TM predicts that the (10-11) face of Pt (#194) (8.6 Å film) has a calculated band gap of 0.00 eV. In experiments on bulk Pt (phase not stated), the band gap is 0 eV (a metal, no gap). r2SCAN predicts that Pb2HgO2Cl2 (#12) has a calculated band gap of 2.68 eV.